First-principles data

Nb2WO8 (space group Cmmm) by GGA-PBE → hole mass (harmonic mean over directions) 2.000 m_e
Cu₄Ag₂RhCo (space group P4/nmm, no. 129) by r2SCAN meta-GGA (remark: doubtful: it includes the strain energy of another functional's geometry) → energy of formation 0.19 eV/atom
W₃VSi₈ (space group Immm, no. 71) by GGA-PBE → volume 13.5 Å³/atom
antimonselite (Sb₂Se₃), atomically thin sheet, 1 layer by TPSS (remark: doubtful) → hole mass (harmonic mean over directions) 0.606 m_e
Sn₄NiCo₂Au (space group P2/m, no. 10) by r2SCAN meta-GGA → density of states within about 0.4 eV of the Fermi level 0.488 states/eV per atom
chalcopyrite ZnGeP2 (space group I-42d) by revPBE → energy of formation -0.23 eV/atom; vs lab value: formation enthalpy = -96.7 kJ/mol
BiSb₃Se₂Te₄ (space group Cm, no. 8) by HSE06 hybrid DFT (remark: doubtful: the gap is so narrow that the bands may be crossed or inverted) → computed smallest direct gap 0.058 eV
Al₂InP₃ (space group P3m1, no. 156), neutral Al antisite on the P site (next to 1 Al and 3 In), 24-atom cell, from the pure elements by GGA-PBE (remark: doubtful) → defect formation energy 2.69 eV
CrZr₄N₅ (space group Immm, no. 71), neutral missing Zr atom (site 1 of 2), 30-atom cell by r2SCAN meta-GGA → density of states within about 0.4 eV of the Fermi level 0.239 states/eV per atom, spin polarisation near the Fermi level 1.87 %, net spin moment of the cell 8.62 μB, largest spin moment on one atom 2.552 μB
ZrBaO₃ (space group P4/mmm, no. 123), neutral missing Ba atom, under +1.5% of biaxial strain in the (001) plane, 30-atom cell, from the pure elements by SevenNet-0 (machine-learned potential) → defect formation energy 8.01 eV
ZnLi₂ (space group Cm, no. 8), neutral missing Li atom (site 1 of 2), 27-atom cell, Zn-rich by PET-MAD-S 1.6 (machine-learned potential) → defect formation energy 0.52 eV
MoS2, sheet by HSE06 hybrid DFT → electron affinity 4.22 eV
AlHf₄N₃ (space group P6₃/mmc, no. 194), neutral Hf antisite on the Al site, 48-atom cell, from the pure elements by PET-MAD-S 1.6 (machine-learned potential) → defect formation energy 1.21 eV
NbSi₃C₄ (space group P3m1, no. 156), neutral missing C atom (site 2 of 4), 32-atom cell, from the pure elements by SevenNet-l3i5 (machine-learned potential) → defect formation energy 2.81 eV
antifluorite Li₂O, (111)-oriented surface, 15.9 Å film by GGA-PBEsol → ionization energy 3.97 eV
MoWTa₂Se₈ (space group Pmm2, no. 25), neutral missing Se atom (next to 2 Mo and 1 Ta), 24-atom cell by vdW-DF-C09 (remark: doubtful) → density of states within about 0.4 eV of the Fermi level 0.448 states/eV per atom
GeSi₂ (space group P3m1, no. 156), Si-site Al (next to 4 Si), 1 in 16 by r2SCAN meta-GGA (remark: doubtful) → net spin moment of the cell 0.218 μB, largest spin moment on one atom 0.012 μB
GaInSSe (space group R3m, no. 160) by PBE+D3(BJ) → lattice constant a 3.804 Å, lattice constant c 24.00 Å
orthorhombic tridymite (SiO₂) (space group C222₁, no. 20), (110)-oriented surface, 13.2 Å film by HSE06@PBE → ionization energy 7.89 eV; vs lab value: SiO2 (amorphous): ionisation energy = 9.4 eV
ScYSi₂O₇ (space group C2, no. 5), Si-site Fe, 1 in 6 by PBE0 → computed gap between filled and empty levels 3.045 eV, net spin moment of the cell 4 μB, largest spin moment on one atom 3.060 μB
GaAl4P5 (space group I-4m2), (100) surface, 7.8 Å film by GGA-PBE → surface energy 0.86 J/m2
Pb₃SnIn₄ (space group I-42m, no. 121) by GGA-PBEsol (remark: doubtful: the cell and its end members may not have kept one structure) → energy of mixing from InSn and InPb in the I-4m2 structure -3.703 meV/atom
Bi₆Sb₂SeSTe₁₀ (space group P1, no. 1) by PET-OMat-S+D3(BJ) (machine-learned potential) → energy of formation -0.22 eV/atom
GaInAl₂As₂Sb₂ (space group Pmm2, no. 25) by PET-MAD-S 1.6 (machine-learned potential) → volume 27.3 Å³/atom